{"compound": "Rh3Nb2Li2", "space_group": "I4/mmm", "method": "r2SCAN+rVV10", "density [g/cm³]": 8.18, "energy above competing phases [meV/atom]": 117, "cohesive energy [eV/atom]": 5.19, "states at Fermi level [per eV per atom]": 0.85}
{"compound": "Cu4LaSr2", "space_group": "R-3m", "method": "PBE", "density [g/cm³]": 4.99, "energy above competing phases [meV/atom]": 2, "cohesive energy [eV/atom]": 3.24, "states at Fermi level [per eV per atom]": 0.71}
{"compound": "LaLu3Ir4", "space_group": "P4/mmm", "method": "r²SCAN", "density [g/cm³]": 15.20, "energy above competing phases [meV/atom]": 72, "cohesive energy [eV/atom]": 6.56, "states at Fermi level [per eV per atom]": 0.33}
{"compound": "Sc4O4SeS", "space_group": "P2/m", "method": "r2SCAN+rVV10", "density [g/cm³]": 4.27, "energy above competing phases [meV/atom]": 14, "cohesive energy [eV/atom]": 6.73}
{"compound": "Ga4Ir2ScEr", "space_group": "Amm2", "method": "r²SCAN", "density [g/cm³]": 10.52, "energy above competing phases [meV/atom]": 38, "states at Fermi level [per eV per atom]": 0.55}
{"compound": "GaCoPu", "space_group": "C2/m", "method": "r²SCAN", "density [g/cm³]": 11.42, "energy above competing phases [meV/atom]": -8, "cohesive energy [eV/atom]": 3.95, "states at Fermi level [per eV per atom]": 1.06}
{"compound": "GaOs2B", "space_group": "Amm2", "method": "r²SCAN", "density [g/cm³]": 15.81, "cohesive energy [eV/atom]": 6.36, "states at Fermi level [per eV per atom]": 0.31}
{"compound": "SnZnAs2P12", "space_group": "Pnma", "method": "r²SCAN", "density [g/cm³]": 3.37, "energy above competing phases [meV/atom]": 13, "cohesive energy [eV/atom]": 3.27}
{"compound": "Mg15Os6Sb2H36", "space_group": "Pm", "method": "r²SCAN", "density [g/cm³]": 5.07, "energy above competing phases [meV/atom]": 1, "cohesive energy [eV/atom]": 3.18}
{"compound": "TlAsS2", "space_group": "P21/c", "method": "r2SCAN+rVV10", "density [g/cm³]": 5.54, "energy above competing phases [meV/atom]": -23, "cohesive energy [eV/atom]": 3.22, "lab value": "density 5.53 g/cm³ (lorandite)"}
{"compound": "LaOs2B2", "space_group": "Fddd", "method": "r²SCAN", "density [g/cm³]": 11.68, "energy above competing phases [meV/atom]": -68, "cohesive energy [eV/atom]": 7.03, "states at Fermi level [per eV per atom]": 0.31}
{"compound": "Rh8Th3Y5", "space_group": "Pm-3m", "method": "r2SCAN+rVV10", "density [g/cm³]": 9.80, "energy above competing phases [meV/atom]": 86, "cohesive energy [eV/atom]": 6.29, "states at Fermi level [per eV per atom]": 0.54}
{"compound": "wurtzite BeTe", "space_group": "P6_3mc", "method": "r2SCAN+rVV10", "density [g/cm³]": 5.06, "energy above competing phases [meV/atom]": 7, "cohesive energy [eV/atom]": 3.65, "lab value": "BeTe (F-43m): cohesive energy 3.43 eV per atom (heats of formation); BeTe (zincblende, F-43m): density 5.09 g/cm³ (calculated (X-ray) density)"}
{"compound": "CuTe2Br", "space_group": "P2_1/c", "method": "r2SCAN+rVV10", "density [g/cm³]": 5.74, "energy above competing phases [meV/atom]": -40, "cohesive energy [eV/atom]": 2.89}
{"compound": "TaZrC2", "space_group": "R-3m", "method": "r²SCAN", "density [g/cm³]": 10.26, "energy above competing phases [meV/atom]": -18, "cohesive energy [eV/atom]": 8.09, "states at Fermi level [per eV per atom]": 0.27}
{"compound": "bcc Th", "method": "r²SCAN", "density [g/cm³]": 11.87, "energy above competing phases [meV/atom]": 163, "cohesive energy [eV/atom]": 5.78, "states at Fermi level [per eV per atom]": 1.40, "lab value": "density 11.1 g/cm³ (bcc, high-temperature phase, stable 1360-1750 C); Th (Fm-3m): cohesive energy 602 kJ/mol (standard enthalpy of atomisation)"}